Calculated properties

Q: What does PBE+D3(BJ) give for a free-standing 2D crystal of rhombohedral Bi2Te3 [R-3m, No. 166] (1 layer)?
A: The ⟨dNN⟩ is 3.089 Å, the vertical height h between the lowest and highest atoms is 7.577 Å and the cell length a is 4.339 Å.

Task: estimate the r²SCAN result for the (110) facet of half-Heusler RuNbSb [F-43m, No. 216] (4.4 Å film).
Answer: ⟨dNN⟩ 2.448 Å, slab thickness between the outermost nuclei 2.676 Å and closest atom–atom distance 2.327 Å

Q: What does PBE give for a (100) thin film of AlMn2Sb (about 10 Å thick (on the ordered crystal's own axes), with Bi for the outermost Sb)?
A: The ⟨dNN⟩ is 2.594 Å, the vertical height h between the lowest and highest atoms is 9.473 Å and the first-neighbor distance from a substitutional site to the film's host atoms is 2.785 Å.

Q: What does PBEsol give for the (001) surface of Cu [Fm-3m] (10.7 Å film)?
A: The ⟨dNN⟩ is 2.503 Å, the slab thickness between the outermost nuclei is 8.835 Å and the closest atom–atom distance is 2.491 Å.

Task: estimate the PBE result for the (11-20) facet of rhombohedral Zn4MgS4Se [R3m, No. 160] (5.9 Å film).
Answer: ⟨dNN⟩ 2.326 Å, slab thickness between the outermost nuclei 4.614 Å and closest atom–atom distance 2.263 Å

Task: estimate the PBEsol result for the (0001) facet of rhombohedral GaInO3 [R-3, No. 148] (9.4 Å film).
Answer: ⟨dNN⟩ 1.986 Å, slab thickness between the outermost nuclei 7.196 Å and closest atom–atom distance 1.907 Å

Task: estimate the PBEsol result for a free-standing 2D crystal of C4AsP3Te2.
Answer: ⟨dNN⟩ 1.976 Å, vertical height h between the lowest and highest atoms 6.455 Å, cell length a 3.024 Å, unit cell dimension b 5.226 Å, average bond length from As to its 3 closest atoms 2.010 Å and average bond length from P to its 3 closest atoms 1.881 Å

Q: What does PBEsol give for the (001) surface of monoclinic HfO2 [P21/c] (5.2 Å film) (remark: doubtful: the cells may differ in a second way, such as a distortion that only some of them made, so their differences needn't come from the stated change)?
A: The ⟨dNN⟩ is 1.978 Å and the closest atom–atom distance is 1.967 Å.

Task: estimate the r²SCAN result for the (100) facet of tetragonal Cd5S2Se2Te [I-4m2, No. 119] (6.5 Å film).
Answer: ⟨dNN⟩ 2.580 Å, slab thickness between the outermost nuclei 5.038 Å and closest atom–atom distance 2.492 Å

Q: What does rev-vdW-DF2 give for a free-standing 2D crystal of rhombohedral InBiSnTe4 [R3m, No. 160] (1 layer)?
A: The ⟨dNN⟩ is 3.050 Å, the vertical height h between the lowest and highest atoms is 10.99 Å and the cell length a is 4.365 Å.

Q: What does PBE give for the (10-10) facet of trigonal NiPtTe2 [P-3m1, No. 164] (7.2 Å film)?
A: The ⟨dNN⟩ is 2.669 Å, the slab thickness between the outermost nuclei is 5.756 Å and the closest atom–atom distance is 2.644 Å.

Task: estimate the PBEsol result for the (111) surface of L12 PtAu3 [Pm-3m] (4.7 Å film).
Answer: ⟨dNN⟩ 2.801 Å, slab thickness between the outermost nuclei 2.498 Å and closest atom–atom distance 2.801 Å

Q: What does r²SCAN give for the (010) facet of tetragonal SnPb4S3Te2 [I4mm, No. 107] (12.5 Å film)?
A: The ⟨dNN⟩ is 2.822 Å, the slab thickness between the outermost nuclei is 9.885 Å and the closest atom–atom distance is 2.705 Å.

Q: What does PBEsol give for a (10-10) thin film of GaTa2C (about 8 Å thick (on the ordered crystal's own axes), with Li for the outermost Ga)?
A: The ⟨dNN⟩ is 2.272 Å, the vertical height h between the lowest and highest atoms is 7.354 Å and the first-neighbor distance from a substitutional site to the film's host atoms is 2.715 Å.

Q: What does PBE give for the (100) facet of tetragonal Pd2GdP2 [I4/mmm, No. 139] (4.1 Å film)?
A: The ⟨dNN⟩ is 2.480 Å, the slab thickness between the outermost nuclei is 2.058 Å and the closest atom–atom distance is 2.318 Å.

Task: estimate the PBEsol result for the (110) facet of tetragonal MoGeSi [I4mm, No. 107] (4.6 Å film).
Answer: ⟨dNN⟩ 2.514 Å, slab thickness between the outermost nuclei 2.566 Å and closest atom–atom distance 2.463 Å

Q: What does PBEsol give for the (100) facet of tetragonal AlGa2P3 [I-4m2, No. 119] (7.7 Å film)?
A: The ⟨dNN⟩ is 2.332 Å, the slab thickness between the outermost nuclei is 6.245 Å and the closest atom–atom distance is 2.317 Å.

Task: estimate the PBE result for the (010) facet of monoclinic Mg2STe [Cm, No. 8] (6.5 Å film).
Answer: ⟨dNN⟩ 2.505 Å, slab thickness between the outermost nuclei 4.971 Å and closest atom–atom distance 2.371 Å

Q: What does PBE give for the (0001) facet of trigonal MnNb2 [P-3m1, No. 164] (11.4 Å film) (remark: doubtful)?
A: The ⟨dNN⟩ is 2.637 Å, the slab thickness between the outermost nuclei is 10.04 Å and the closest atom–atom distance is 2.591 Å.

Task: estimate the r²SCAN+D3(BJ) result for a free-standing 2D crystal of orthorhombic AgNO2 [Imm2, No. 44] (3 layers).
Answer: ⟨dNN⟩ 1.483 Å, vertical height h between the lowest and highest atoms 8.936 Å and mean interlayer spacing ⟨d⟩ 3.344 Å

Task: estimate the PBEsol result for the (010) facet of monoclinic Al5Cu3Ag2 [C2/m, No. 12] (8.3 Å film).
Answer: ⟨dNN⟩ 2.508 Å, slab thickness between the outermost nuclei 6.462 Å and closest atom–atom distance 2.432 Å

Task: estimate the LDA result for the (11-20) facet of trigonal In3NAs2 [P3m1, No. 156] (4.0 Å film).
Answer: ⟨dNN⟩ 2.308 Å, slab thickness between the outermost nuclei 3.023 Å and closest atom–atom distance 2.051 Å

Q: What does PBEsol give for the (100) facet of tetragonal WP [I41md, No. 109] (4.8 Å film)?
A: The ⟨dNN⟩ is 2.389 Å, the slab thickness between the outermost nuclei is 3.513 Å and the closest atom–atom distance is 2.309 Å.

Task: estimate the LDA result for the (11-20) facet of rhombohedral NaNCO [R3m, No. 160] (5.2 Å film).
Answer: ⟨dNN⟩ 1.458 Å, slab thickness between the outermost nuclei 3.522 Å and closest atom–atom distance 1.183 Å